Simulation summary

Formula; Space group; System; Functional; Remark; Result
Ti4TaAl5; P4/mmm, No. 123; (001)-plane biaxial strain: -1.6%; SCAN+rVV10; -; theoretical band gap E_g 0.00 eV
ordered BaSn0.5Ge0.5O3; P4/mmm, No. 123; -; MACE-MPA-0 (machine-learned potential); -; "shear modulus (VRH average) 88.82 GPa; Hill Young's modulus E_H 218.8 GPa; C11 234.5 GPa; C12 86.37 GPa; C13 85.05 GPa; C33 242.2 GPa"
GeTa2Se4; C2/m; -; DFT-r2SCAN; -; formation energy per atom -0.64 eV per atom
Al5WCo4; P4/mmm, No. 123; -; WC; -; density of electronic states g(E) within roughly 0.2 eV on either side of the Fermi level 0.614 states/eV per atom
Rb3TaSeTe3; Cmc2_1, No. 36; ordering with Cm symmetry, 40% of pairs unlike; DFT-r2SCAN; -; electron band mass 0.96 m_0
MnPdSb4; P2/m, No. 10; +−+− spin arrangement; WC; doubtful: it includes the strain energy of another functional's geometry; energy relative to the solution from a ferromagnetic initial guess 7.036 meV per Mn atom
NbOBr2; C2/m, No. 12; -; DFT-r2SCAN; -; theoretical minimum direct energy gap 1.045 eV
Fe2PtNiN; P4/mmm; at 10 GPa; WC; -; "density of electronic states g(E) within roughly 0.2 eV on either side of the Fermi level 0.769 states/eV per atom; spin polarization P close to the Fermi level -68.39 %; maximum local spin moment 2.592 μB"